Compound	Space group	Case	Theory	Remark	Result
HfTa$_2$Fe$_3$	P4/mmm	with the lattice vectors of NbTa$_2$Fe$_3$	r²SCAN	-	aggregate shear-wave velocity V$_S$ 2.581 km/s; Θ$_D$ (elastic) 353.0 K
Sr$_2$RuZnO$_6$	C2/m	-	r²SCAN	-	lattice constant a 9.645 Å; length of lattice vector b 5.563 Å; unit cell dimension c 5.631 Å; crystallographic density D$_x$ 5.914 g/cm^3; ⟨d$_{NN}$⟩ 2.054 Å; lattice parameter β (conventional cell) 125.5 deg
Hf3FeRh2	P4/mmm	+1.2% biaxial strain in the (001) plane	r²SCAN	-	volume 16.8 Å³ per atom
MnPt$_2$Co$_3$	C2/m	-	HISS	-	magnetic moment 1.83 μ_B/atom
CuCoSn$_4$	I422	-	PET-OMat-S (machine-learned potential)	without LO-TO splitting	highest phonon wavenumber at q = 0 (without LO–TO splitting) 169 cm^-1
Ti$_4$CoCu$_8$Al$_3$	P4/mmm	pressure: 16 GPa	SevenNet-l3i5 (machine-learned potential)	-	volume 12.4 Å³ per atom
Cd2Zn8Se3STe6	Pm	-	r²SCAN	-	⟨d$_{NN}$⟩ (Zn site, 4-fold coordination) 2.565 Å
Co$_3$Ga	Pm$\bar{3}$m	-2% (001) biaxial strain	r²SCAN	-	magnetic moment 1.13 μ_B/atom
CaGaF$_5$	C2/m	-	r²SCAN	-	average electron effective mass 0.58 m_e
RuVCoGa	F$\bar{4}$3m	-	PBEsol+DMFT	-	max. long-lived d moment (PM state) 0.615 μ_B; max. d-shell μ$_{inst}$ 1.802 μ_B; quasiparticle mass renormalization 1.771
Hf$_3$SeTe$_5$	P3m1	-	rev-vdW-DF2	-	near-Fermi-level density of states (DOS, window half-width ≈ 0.2 eV) 0.270 states/eV per atom
VNbO5	P4/nmm	-	rev-vdW-DF2	-	direction-averaged hole mass m$_h$ (harmonic mean) 2.342 m_e
BaSrAu$_2$Sn	Cm	-	N12	doubtful: it includes the strain energy of another functional's geometry	enthalpy of formation -0.61 eV atom⁻¹
W$_3$Mo$_4$	Fmm2	uniaxial strain ε = +0.8% along [001]	PBEsol+DMFT	-	calculated bandgap energy 0.00 eV
1T-Sc$_2$CCl$_2$	-	-	LDA+U	-	average electron effective mass 0.45 m_e
ordered RbTe$_{0.75}$Se$_{0.25}$	Pm	+1.5% (001) biaxial strain	PET-OMAD-S+D3(BJ) (machine-learned potential)	-	volume 33.8 Å³ per atom